Simulation summary

AlAuO12Sb4 (space group P2/m), -1.6% isotropic strain within the (010) plane; AM05 (remark: doubtful); electronic DOS in a window of about ±0.4 eV centered on the Fermi energy 0.098 states/eV per atom
B20 ruthenium monosilicide; PBEsol; V/N 12.9 Å^3/atom